First-principles data

HSE06 on r2SCAN geometries predicts that an O atom (bonded to 3 In and 1 Ga; 2.63 Å from the defect) at interstitial H (charge -1; as H on metal; nearest metals Ga at 1.7 Å, In at 2.2 Å, In at 2.8 Å, Ga at 2.9 Å and Ga at 3.1 Å) in amorphous indium-gallium oxide (2:1 In:Ga) (remark: such values missed their lab check; a learned potential made the glass; the structure isn't a minimum in HSE06; usually not the lowest form at this charge) has a ¹⁷O quadrupole coupling C_Q (eQV_zz/h) of 3.01 MHz.

HSE06 on r2SCAN geometries predicts that an O atom (bonded to 3 Ga; 3.05 Å from the defect) at an O vacancy with one H 2.6 Å away (charge -1; as H on metal; the missing O was bonded to 4 Ga; the metals nearest to the vacant site are Ga at 1.5 Å, Ga at 1.8 Å, Ga at 2.3 Å, Ga at 2.3 Å and Ga at 3.3 Å) in amorphous-phase Ga2O3 (remark: such values missed their lab check; a learned potential made the glass; metals trap two of the electrons) has a ¹⁷O quadrupole coupling C_Q (eQV_zz/h) of 5.17 MHz.

HSE06 on r2SCAN geometries gives an O atom (bonded to 3 In; 2.84 Å from the defect) at an O vacancy (charge 0; the missing O was bonded to 4 In; nearest metals In at 1.6 Å, In at 1.9 Å, In at 2.0 Å, In at 2.7 Å and In at 3.6 Å) in amorphous phase of In-Ga-Zn-O with 4:1:1 cation stoichiometry (remark: such values missed their lab check; a learned potential made the glass) a ¹⁷O quadrupole coupling C_Q (eQV_zz/h) of 4.48 MHz.

LAK on r2SCAN geometries gives an O atom (bonded to 3 In; 3.38 Å from the defect) at interstitial H (charge -1; as a hydroxyl; nearest metals Zn at 2.5 Å, In at 2.7 Å, Zn at 2.7 Å, Zn at 2.8 Å and In at 3.1 Å) in amorphous phase of In-Ga-Zn-O with 2:1:3 cation stoichiometry (remark: such values missed their lab check; a learned potential made the glass; metals trap two of the electrons, and in HSE06 such forms are almost never as stable as charge +1; includes a lasting rearrangement of the glass) a ¹⁷O quadrupole coupling C_Q (eQV_zz/h) of 4.26 MHz.

LAK on r2SCAN geometries gives an O atom (bonded to 1 In and 3 Zn; 3.93 Å from the defect) at an O vacancy (charge +2; the missing O was bonded to 4 In; nearest metals In at 2.0 Å, In at 2.5 Å, In at 2.9 Å, In at 3.0 Å and Zn at 3.2 Å) in amorphous In-Zn oxide (In:Zn = 5:1) (remark: such values missed their lab check; a learned potential made the glass; includes a lasting rearrangement of the glass) a ¹⁷O quadrupole coupling C_Q (eQV_zz/h) of 2.15 MHz.

DFT (r2SCAN) predicts that an O atom (bonded to 4 Zn; 3.12 Å from the defect) at an O vacancy holding one H (charge -1; as H on metal; the missing O was bonded to 4 Zn; nearest metals Zn at 1.8 Å, Zn at 1.8 Å, Zn at 2.0 Å, Zn at 2.2 Å and Ga at 3.1 Å) in amorphous gallium-zinc oxide (1:2 Ga:Zn) (remark: such values missed their lab check; a learned potential made the glass; it may ionize in a larger cell; metals trap two of the electrons, and in HSE06 such forms are almost never as stable as charge +1) has a ¹⁷O quadrupole coupling C_Q (eQV_zz/h) of 1.87 MHz and a quadrupolar asymmetry of 0.22.

DFT (r2SCAN) gives an O atom (bonded to 3 Ga; 3.78 Å from the defect) at an O vacancy holding one H (charge +1; as H on metal; the missing O was bonded to 1 In and 3 Ga; nearest metals Ga at 1.9 Å, Ga at 2.1 Å, Ga at 2.5 Å, In at 2.5 Å and Ga at 3.2 Å) in amorphous phase of In-Ga-Zn-O with 1:4:1 cation stoichiometry (remark: such values missed their lab check; a learned potential made the glass) a ¹⁷O quadrupole coupling C_Q (eQV_zz/h) of 4.56 MHz and a quadrupolar asymmetry of 0.74.

LAK on r2SCAN geometries predicts that an O atom (bonded to 3 In; 3.50 Å from the defect) at an O vacancy with one H 4.4 Å away (charge -1; as H on metal; the missing O was bonded to 2 In and 2 Zn; the metals nearest to the vacant site are In at 1.8 Å, In at 2.0 Å, Zn at 2.2 Å, Zn at 3.2 Å and In at 3.5 Å) in amorphous indium-zinc oxide (2:1 In:Zn) (remark: such values missed their lab check; a learned potential made the glass; the structure isn't a minimum in HSE06; it may ionize in a larger cell; metals trap two of the electrons, and in HSE06 such forms are almost never as stable as charge +1) has a ¹⁷O quadrupole coupling C_Q (eQV_zz/h) of 4.66 MHz.

LAK on r2SCAN geometries gives an O atom (bonded to 3 In and 1 Zn; 3.06 Å from the defect) at an O vacancy (charge +2; the missing O was bonded to 2 In, 1 Ga and 1 Zn; nearest metals In at 2.1 Å, Zn at 2.3 Å, Ga at 2.5 Å, In at 2.7 Å and In at 3.4 Å) in amorphous phase of In-Ga-Zn-O with 4:2:3 cation stoichiometry (remark: such values missed their lab check; a learned potential made the glass) a ¹⁷O quadrupole coupling C_Q (eQV_zz/h) of 2.24 MHz.

r2SCAN with semicore states gives an O atom (bonded to 1 In, 1 Ga and 2 Zn at 1.87 to 2.19 Å) in amorphous phase of In-Ga-Zn-O with 2:1:2 cation stoichiometry (defect-free, quenched sample 7) (remark: such values missed their lab check; a learned potential made the glass) a ¹⁷O quadrupole coupling C_Q (eQV_zz/h) of 2.16 MHz.

DFT (r2SCAN) gives an O atom (of a hydroxyl; neighbours Ga at 2.24 Å (which has 6 O), In at 2.26 Å (5 O), In at 2.28 Å (6 O); H at 0.969 Å; 0.97 Å from the defect) at interstitial H (charge -1; as a hydroxyl; nearest metals Ga at 2.4 Å, In at 2.6 Å, In at 2.7 Å, In at 2.8 Å and In at 2.9 Å) in amorphous indium-gallium oxide (3:1 In:Ga) (remark: such values missed their lab check; a learned potential made the glass; metals trap two of the electrons, and in HSE06 such forms are almost never as stable as charge +1; includes a lasting rearrangement of the glass) a ¹⁷O quadrupole coupling C_Q (eQV_zz/h) of -6.62 MHz and a quadrupolar asymmetry of 0.31.

HSE06 on r2SCAN geometries predicts that an O atom (bonded to 1 In and 3 Ga; to 1 In and 2 Ga without the defect; 3.41 Å from the defect) at interstitial H (charge -1; as a hydroxyl; nearest metals Ga at 2.3 Å, Ga at 2.5 Å, In at 2.6 Å, Ga at 2.6 Å and In at 2.9 Å) in amorphous indium-gallium oxide (1:1 In:Ga) (remark: such values missed their lab check; a learned potential made the glass; metals trap two of the electrons, and in HSE06 such forms are almost never as stable as charge +1; includes a lasting rearrangement of the glass) has a ¹⁷O quadrupole coupling C_Q (eQV_zz/h) of -2.87 MHz.

LAK on r2SCAN geometries predicts that an O atom (bonded to 1 In, 2 Ga and 1 Zn; 3.99 Å from the defect) at an O vacancy (charge +2; the missing O was bonded to 1 In and 2 Ga; nearest metals Ga at 1.9 Å, Ga at 2.3 Å, In at 2.5 Å, In at 3.0 Å and Ga at 3.2 Å) in amorphous phase of In-Ga-Zn-O with 2:3:1 cation stoichiometry (remark: such values missed their lab check; a learned potential made the glass) has a ¹⁷O quadrupole coupling C_Q (eQV_zz/h) of 1.74 MHz.

DFT (r2SCAN) predicts that an O atom (bonded to 3 In; 3.19 Å from the defect) at interstitial H (charge -1; as H on metal; nearest metals In at 1.7 Å, In at 3.1 Å, In at 3.1 Å, In at 3.2 Å and In at 3.5 Å) in amorphous-phase In2O3 (remark: such values missed their lab check; a learned potential made the glass; usually not the lowest form at this charge; includes a lasting rearrangement of the glass) has a ¹⁷O quadrupole coupling C_Q (eQV_zz/h) of 4.05 MHz and a quadrupolar asymmetry of 0.88.

HSE06 on r2SCAN geometries predicts that an O atom (bonded to 1 Ga and 2 Zn; 3.83 Å from the defect) at an O vacancy (charge +2; the missing O was bonded to 2 Ga and 2 Zn; nearest metals Ga at 2.2 Å, Zn at 2.4 Å, Ga at 2.4 Å, Zn at 2.7 Å and Zn at 2.8 Å) in amorphous gallium-zinc oxide (2:1 Ga:Zn) (remark: such values missed their lab check; a learned potential made the glass) has a ¹⁷O quadrupole coupling C_Q (eQV_zz/h) of 5.52 MHz.

LAK on r2SCAN geometries predicts that an O atom (bonded to 3 In and 1 Zn; 3.00 Å from the defect) at an O vacancy with one H 2.5 Å away (charge -1; as H on metal; the missing O was bonded to 2 In and 2 Zn; the metals nearest to the vacant site are In at 1.6 Å, In at 1.9 Å, In at 2.5 Å, Zn at 2.5 Å and Zn at 2.8 Å) in amorphous phase of In-Ga-Zn-O with 5:1:6 cation stoichiometry (remark: such values missed their lab check; a learned potential made the glass; it may ionize in a larger cell; metals trap two of the electrons, and in HSE06 such forms are almost never as stable as charge +1; includes a lasting rearrangement of the glass; the sign means little, as η is near 1) has a ¹⁷O quadrupole coupling C_Q (eQV_zz/h) of 2.40 MHz.

DFT (r2SCAN) predicts that an O atom (bonded to 1 In and 3 Zn; 3.05 Å from the defect) at an O vacancy holding one H (charge +1; as H on metal; the missing O was bonded to 1 In and 2 Zn; nearest metals Zn at 1.7 Å, Zn at 1.7 Å, Zn at 2.8 Å, In at 3.0 Å and In at 3.3 Å) in amorphous phase of In-Ga-Zn-O with 1:1:4 cation stoichiometry (remark: such values missed their lab check; a learned potential made the glass; includes a lasting rearrangement of the glass) has a ¹⁷O quadrupole coupling C_Q (eQV_zz/h) of 1.12 MHz and a quadrupolar asymmetry of 0.54.

LAK on r2SCAN geometries predicts that an O atom (bonded to 1 In and 3 Zn; 2.90 Å from the defect) at an O vacancy holding one H (charge -1; as H on metal; the missing O was bonded to 3 In and 2 Zn; nearest metals In at 1.8 Å, Zn at 2.1 Å, In at 2.3 Å, In at 2.8 Å and Zn at 2.9 Å) in amorphous In-Zn oxide (In:Zn = 1:2) (remark: such values missed their lab check; a learned potential made the glass; it may ionize in a larger cell; metals trap two of the electrons, and in HSE06 such forms are almost never as stable as charge +1) has a ¹⁷O quadrupole coupling C_Q (eQV_zz/h) of -3.00 MHz.

LAK on r2SCAN geometries gives an O atom (bonded to 1 In, 1 Ga and 1 Zn; 3.09 Å from the defect) at interstitial H (charge -1; as a hydroxyl; nearest metals Ga at 2.5 Å, Zn at 2.7 Å, Ga at 2.8 Å, Zn at 2.9 Å and In at 2.9 Å) in amorphous phase of In-Ga-Zn-O with 1:3:6 cation stoichiometry (remark: such values missed their lab check; a learned potential made the glass; metals trap two of the electrons, and in HSE06 such forms are almost never as stable as charge +1; includes a lasting rearrangement of the glass) a ¹⁷O quadrupole coupling C_Q (eQV_zz/h) of 3.46 MHz.

HSE06 on r2SCAN geometries gives an O atom (bonded to 1 In, 1 Ga and 2 Zn; 3.74 Å from the defect) at an O vacancy (charge +2; the missing O was bonded to 1 Ga and 3 Zn; nearest metals Zn at 2.1 Å, Zn at 2.3 Å, Ga at 2.9 Å, Zn at 2.9 Å and Zn at 3.4 Å) in amorphous phase of In-Ga-Zn-O with 1:1:2 cation stoichiometry (remark: such values missed their lab check; a learned potential made the glass; the sign means little, as η is near 1) a ¹⁷O quadrupole coupling C_Q (eQV_zz/h) of -3.06 MHz.

r2SCAN with semicore states predicts that an O atom (bonded to 1 In and 2 Ga at 1.84 to 2.15 Å) (the lower in coupling of 2 such) in amorphous indium-gallium oxide (1:2 In:Ga) (defect-free, quenched sample 7) (remark: such values missed their lab check; a learned potential made the glass) has a ¹⁷O quadrupole coupling C_Q (eQV_zz/h) of 4.92 MHz.

LAK on r2SCAN geometries predicts that an O atom (bonded to 3 Ga; 3.87 Å from the defect) at interstitial H (charge -1; as H on metal; nearest metals Ga at 1.6 Å, Ga at 2.3 Å, Ga at 2.4 Å, Ga at 2.9 Å and In at 3.2 Å) in amorphous In-Ga oxide (In:Ga = 1:5) (remark: such values missed their lab check; a learned potential made the glass; usually not the lowest form at this charge) has a ¹⁷O quadrupole coupling C_Q (eQV_zz/h) of 6.23 MHz.

LAK on r2SCAN geometries predicts that an O atom (bonded to 1 In, 1 Ga and 1 Zn; 4.00 Å from the defect) at interstitial H (charge -1; as H on metal; nearest metals In at 1.8 Å, Zn at 2.0 Å, Ga at 2.7 Å, In at 2.8 Å and Zn at 2.9 Å) in amorphous phase of In-Ga-Zn-O with 3:1:2 cation stoichiometry (remark: such values missed their lab check; a learned potential made the glass; usually not the lowest form at this charge; includes a lasting rearrangement of the glass) has a ¹⁷O quadrupole coupling C_Q (eQV_zz/h) of 3.75 MHz.

LAK on r2SCAN geometries gives an O atom (bonded to 3 In; 2.70 Å from the defect) at an O vacancy (charge +2; the missing O was bonded to 4 In; nearest metals In at 2.3 Å, In at 2.5 Å, In at 2.5 Å, In at 3.1 Å and In at 3.6 Å) in amorphous phase of In-Ga-Zn-O with 10:1:1 cation stoichiometry (remark: such values missed their lab check; a learned potential made the glass) a ¹⁷O quadrupole coupling C_Q (eQV_zz/h) of 4.55 MHz.

r2SCAN with semicore states gives an O atom (bonded to 2 Ga and 2 Zn at 1.88 to 2.29 Å) in amorphous Ga-Zn oxide (Ga:Zn = 1:5) (defect-free, quenched sample 6) (remark: such values missed their lab check; a learned potential made the glass) a ¹⁷O quadrupole coupling C_Q (eQV_zz/h) of 3.11 MHz.

DFT (r2SCAN) predicts that an O atom (bonded to 2 In and 2 Ga; 3.42 Å from the defect) at an O vacancy (charge +2; the missing O was bonded to 1 In, 1 Ga and 2 Zn; nearest metals Ga at 2.5 Å, In at 2.6 Å, Zn at 2.6 Å, Zn at 3.4 Å and Ga at 3.5 Å) in amorphous In-Ga-Zn oxide (In:Ga:Zn = 1:2:1) (remark: such values missed their lab check; a learned potential made the glass; the sign means little, as η is near 1) has a ¹⁷O quadrupole coupling C_Q (eQV_zz/h) of 2.15 MHz and a quadrupolar asymmetry of 0.90.

r2SCAN with semicore states gives an O atom (bonded to 2 Ga and 1 Zn at 1.86 to 2.09 Å) in amorphous gallium-zinc oxide (5:1 Ga:Zn) (defect-free, quenched sample 6) (remark: such values missed their lab check; a learned potential made the glass) a ¹⁷O quadrupole coupling C_Q (eQV_zz/h) of 5.56 MHz.

r2SCAN with semicore states gives an O atom (bonded to 3 In and 1 Zn at 1.97 to 2.32 Å) in amorphous In-Zn oxide (In:Zn = 1:1) (defect-free, quenched sample 6) (remark: such values missed their lab check; a learned potential made the glass) a ¹⁷O quadrupole coupling C_Q (eQV_zz/h) of 2.47 MHz.

DFT (r2SCAN) predicts that an O atom (bonded to 2 In and 2 Zn; 3.22 Å from the defect) at an O vacancy with one H 2.6 Å away (charge +1; as H on metal; the missing O was bonded to 1 In and 3 Zn; the metals nearest to the vacant site are Zn at 2.4 Å, Zn at 2.6 Å, Zn at 2.7 Å, In at 2.9 Å and Zn at 3.1 Å) in amorphous indium-zinc oxide (1:5 In:Zn) (remark: such values missed their lab check; a learned potential made the glass; includes a lasting rearrangement of the glass) has a ¹⁷O quadrupole coupling C_Q (eQV_zz/h) of -3.18 MHz and a quadrupolar asymmetry of 0.09.

LAK on r2SCAN geometries predicts that an O atom (bonded to 1 In and 3 Zn at 2.01 to 2.07 Å) in amorphous indium-zinc oxide (1:3 In:Zn) (defect-free, quenched sample 6) (remark: such values missed their lab check; a learned potential made the glass) has a ¹⁷O quadrupole coupling C_Q (eQV_zz/h) of 3.16 MHz.

DFT (r2SCAN) gives an O atom (bonded to 1 In and 2 Ga; 3.37 Å from the defect) at interstitial H (charge +1; as a hydroxyl; nearest metals Ga at 2.4 Å, In at 2.6 Å, Ga at 2.7 Å, Ga at 2.7 Å and In at 3.2 Å) in amorphous phase of In-Ga-Zn-O with 3:2:1 cation stoichiometry (remark: such values missed their lab check; a learned potential made the glass) a ¹⁷O quadrupole coupling C_Q (eQV_zz/h) of 5.39 MHz and a quadrupolar asymmetry of 0.24.

HSE06 on r2SCAN geometries predicts that an O atom (bonded to 1 In and 2 Ga; 3.76 Å from the defect) at an O vacancy (charge 0; the missing O was bonded to 2 Ga and 1 Zn; nearest metals Ga at 1.5 Å, Ga at 1.6 Å, Zn at 1.9 Å, Ga at 3.5 Å and Zn at 3.5 Å) in amorphous phase of In-Ga-Zn-O with 1:3:2 cation stoichiometry (remark: such values missed their lab check; a learned potential made the glass) has a ¹⁷O quadrupole coupling C_Q (eQV_zz/h) of 5.21 MHz.